DFT results

With PBEsol on r²SCAN+rVV10 geometries, we obtain for a freestanding Hf$_{0.5}$Zr$_{0.5}$O$_{2}$ membrane with (010) faces and 6 cation layers, derived from the polar oIII polymorph (Pca2_1) (polar axis c, Hf and Zr in alternate planes, 2×1 cell, bare, doped with 2 N for O and 1 O vacancy per 53 Å² cell, dopants in the second cation layer) (remark: the same calculation in r2SCAN+rVV10 missed its lab check; the doped film is only metastable with the dopants in the middle; includes a rearrangement of a face with the dopants in the middle) a segregation energy from the film's middle (negative if favorable) of -0.109 eV per N.
With PBEsol on r²SCAN+rVV10 geometries, we obtain for a free-standing (101) film of 6 cation layers cut from tetragonal (P42/nmc) ZrO2 (indexed on a 3.6 × 3.6 × 5.2 Å cell, bare, doped with 1 N for O and 1 F for O per 45 Å² cell, dopants in the second cation layer) (remark: the same calculation in r2SCAN+rVV10 missed its lab check) a segregation energy from the film's middle (negative if favorable) of -0.142 eV per N.
Calculations on an unsupported (101) thin film of I41/amd anatase TiO$_{2}$ with a thickness of 6 metal-atom layers (N-doped on O sites in a 2×1 cell, 2 N and 1 O vacancy per 39 Å² cell, bare, dopants in the second cation layer) with one-shot HSE06 on r²SCAN+rVV10 orbitals and geometries (remark: the same calculation in r2SCAN+rVV10 missed its lab check) yield a segregation energy from the film's middle (negative if favorable) of 0.004 eV per N.